Simulation summary

formula & system & theory & remark & result \\
\hline
amorphous HfO$_2$ with 6.7 OH per 100 Å² of surface & reaction C3H7O* + H2O → iPrOH + OH* at a full inhibitor layer of isopropanol (bound by iPrOH + OH* → C3H7O* + H2O; 5.0 per nm²), 1.19 nm² cell & ωB97M-V//r2SCAN+rVV10 & r2SCAN+rVV10 missed its lab check on layers' densities and losses; one patch of a glass that a learned potential made; other bonds change too; the product isn't quite the equation's & ΔE$_r$ for non-interacting reactants going to non-interacting products 0.22 eV \\
amorphous SiO2 with 4.1 OH per nm² & reaction O-[C10H23Si]* + HfCl4 → O-HfCl3* + [C10H23Si]Cl at a full inhibitor layer of (dimethylamino)dimethyl(octyl)silane (bound by SiMe2(nOct)(NMe2) + H* → SiC10H23* + C2H7N; 2.8 per nm²), 1.45 nm² cell & rev-vdW-DF2//r2SCAN+rVV10 & not checked against measurements; one patch of a glass that a learned potential made; the slab has a lower form & adsorbed-product state energy with respect to the isolated reactants 1.53 eV; ΔE$_r$ for non-interacting reactants going to non-interacting products 0.92 eV \\
bare TiN(100) & reaction C2H5S* → C2H4 + SH* at a full inhibitor layer of diethyl disulfide (bound by Et2S2 → 2 C2H5S*; 2.8 per nm²), 1.78 nm² cell & RPBE//r2SCAN+rVV10 & r2SCAN+rVV10 missed its lab check on layers' densities and losses & ΔE$_{rxn}$ to the adsorbed products 0.76 eV; reaction energy after desorption of the gaseous product 0.58 eV; reaction energy for desorption of the gaseous product -0.18 eV \\